DFT results

Q: What does r2SCAN give for Ba2Pd4In3Ga (P-4m2)?
A: The nearest-neighbour Pd–Ga distance is 2.68 Å, the nearest-neighbour Pd–In distance is 2.68 Å and the nearest-neighbour Ba–Pd distance is 3.48 Å.

Q: What does r²SCAN+rVV10 shifted to the HSE06 gap give for Ba2GeSe4 (Ama2)?
A: The n (E ∥ a, λ = 589 nm) is 2.50, the refractive index at 589 nm for light polarized along b is 2.44 and the refractive index n in the crystallographic c direction at λ = 589 nm is 2.53.

Q: What does r2SCAN give for V2Mo (Fmmm)?
A: The V/N is 14 Å³ per atom.

Q: What does r²SCAN+rVV10 give for SrSnBi2 (P4/mmm)?
A: The strontium 4d density of states at the Fermi energy per eV per strontium atom is 0.28, the tin 5s density of states at the Fermi energy per eV per tin atom is 0.094, the tin 5p density of states at the Fermi energy per eV per tin atom is 0.63, the bismuth 6s density of states at the Fermi energy per eV per bismuth atom is 0.043 and the bismuth 6p density of states at the Fermi energy per eV per bismuth atom is 0.52.

Task: estimate the r2SCAN result for Mn6NiRh (P4/mmm).
Answer: EFG tensor eigenvalue V_zz for Ni -4.30 ×10²¹ V/m², η_Q(Ni) 0.00, Ni quadrupolar coupling magnitude 16.8 MHz, highest NQR transition frequency for Ni 8.42 MHz, EFG tensor eigenvalue V_zz for Rh -3.20 ×10²¹ V/m² and η_Q(Rh) 0.00

Task: estimate the HSE06 result for C12H15N7O2 (P21/m).
Answer: calculated direct gap E_g^dir 4.16 eV and calculated band gap including spin-orbit coupling 4.08 eV

Task: estimate the r2SCAN result for Mg2NiZn3 (R-3m).
Answer: V/N 15 Å³ per atom

Q: What does r2SCAN give for KTbMo2O8 (Pbcn)?
A: The EFG tensor eigenvalue V_zz for K is 1.35 ×10²¹ V/m², the η_Q(K) is 0.57, the K quadrupolar coupling magnitude is 1.97 MHz, the highest NQR transition frequency for K is 1.04 MHz, the EFG tensor eigenvalue V_zz for Mo is -8.66 ×10²¹ V/m² and the η_Q(Mo) is 0.39.

Task: estimate the r2SCAN result for CaGeIrO5 (C2/c).
Answer: distance to the convex hull 50 meV per atom, energy of cohesion 5.30 eV per atom, density ρ 6.60 g/cm3 and formation energy with SOC -1.909 eV per atom

Q: What does r²SCAN+U give for CsPbCrF6 (Imma)?
A: The E_form is -2.9 eV per atom.

Q: What does r2SCAN give for YZn2Sn (P4/mmm)?
A: The avg. Bader charge (Y) is 1.49 e, the avg. Bader charge (Zn) is -0.37 e and the avg. Bader charge (Sn) is -0.75 e.

Q: What does r2SCAN give for CsSeO3F (P21/c)?
A: The density of states effective mass for electrons is 0.72 mₑ, the effective density of states in the conduction band at 300 K is 1.5e+19 cm^-3, the energy distance from the lowest conduction band to the next is 0.66 eV, the hole effective mass is 49 mₑ, the hole density-of-states effective mass is 27 mₑ and the effective valence band density of states (300 K) is 3.5e+21 cm^-3.

Task: estimate the r2SCAN result for LaNi3Zn9 (C2/m).
Answer: absorptive part of the interband relative permittivity at 3 eV 13 and absorptive part of the interband relative permittivity at 5 eV 6.7

Task: estimate the r2SCAN result for SrZnSbH (P4/nmm).
Answer: H 1s PDOS per atom integrated over occupied states 1.6 and centroid of the occupied H 1s PDOS (E_F = 0) -3.24 eV

Q: What does r²SCAN+rVV10 give for Tl2InNpS4 (P2/m)?
A: The density of states at the Fermi energy including spin-orbit interaction is 0.23 per eV per atom.

Q: What does r²SCAN+rVV10 give for Sc2SnSe4 (C2/m)?
A: The average QTAIM atomic volume of Sc is 10.8 Å³, the average QTAIM atomic volume of Sn is 23.8 Å³ and the average QTAIM atomic volume of Se is 34.2 Å³.

Q: What does r²SCAN+rVV10 give for CaScSb (P4/nmm)?
A: The net magnetic moment μ is 0.0 μB per atom.

Task: estimate the r2SCAN result for Pr3Si2 (P4/mbm).
Answer: praseodymium 5d density of states at the Fermi energy per eV per praseodymium atom 0.93 and silicon 3p density of states at the Fermi energy per eV per silicon atom 0.22

Task: estimate the r2SCAN result for YZn17Al (R3m).
Answer: V/N 15 Å³ per atom

Task: estimate the r2SCAN result for Y3BiS2 (P-3m1).
Answer: density of states at the Fermi energy including spin-orbit interaction 0.34 per eV per atom

Q: What does r2SCAN give for Er2Co12P7 (P-6)?
A: The resistivity–mean free path product along the worst axis is 69.1 ×10⁻¹⁶ Ω m² and the charge-current spin polarization P_j is 39 %.

Task: estimate the r2SCAN result for La4CuSn8 (Pmm2).
Answer: density of electronic states at ε_F 0.44 per eV per atom

Q: What does HSE06 give for AgTaO3 (silver tantalate) (R3c)?
A: The calculated direct gap E_g^dir is 3.55 eV, the calculated band gap including spin-orbit coupling is 3.40 eV and the calculated minimum vertical band gap in the presence of SOC is 3.42 eV.

Q: What does r2SCAN give for Sr2P2O7 (distrontium diphosphate) (Pnma)?
A: The average QTAIM atomic volume of Sr is 16.8 Å³, the average QTAIM atomic volume of P is 2.8 Å³ and the average QTAIM atomic volume of O is 16.5 Å³.